| Crystal | System | Theory | Remark | Log10 of the net rate per site in s⁻¹, ignoring competing reactions (150 °C) | Log10 of the net rate per site in s⁻¹, ignoring competing reactions (250 °C) | Log10 of the net rate per site in s⁻¹, ignoring competing reactions (350 °C) |
|---|---|---|---|---|---|---|
| a-SiO₂ (4.1 OH/nm²) | reaction O-H* + Hf(NEtMe)4 → O-Hf(NEtMe)3* + HNEtMe (Hf(NEtMe)4 = tetrakis(ethylmethylamido)hafnium) at a full inhibitor layer of acetic acid (bound by AcOH + OH* → C2H3O2* + H2O; 3.4 per nm²), less one molecule per cell,, A = 1.45 nm², P = 10 Pa | transition-state theory on ωB97M-V//r2SCAN+rVV10 | not checked against measurements; from a constrained structure, not a true saddle; one patch of a glass that a learned potential made; the separated products may be too high; the slab has a lower form; with estimated vibrations | 1.5 | -0.3 | -1.5 |
| clean (110) facet of W | reaction Mo(NMe2)4 → C8H23MoN4* + H* (by C-H scission; Mo(NMe2)4 = tetrakis(dimethylamido)molybdenum) at a full inhibitor layer of bis(dimethylamino)dimethylsilane (bound by SiMe2(NMe2)2 → SiC4H12N* + C2H6N*; 1.3 per nm²), A = 1.48 nm², P = 10 Pa | transition-state theory on optB88-vdW//r2SCAN+rVV10 | not checked against measurements; assumes that the H is carried off; with estimated vibrations | -17.2 | -15.1 | -13.7 |